We ran rev-vdW-DF2 on Nb6FeAl [Pm-3, No. 200] and found that its ΔHf is -0.12 eV atom⁻¹.
We ran r2SCAN on Y4GeN3 [P63/mmc, No. 194] and found that its ΔHf is -1.64 eV atom⁻¹.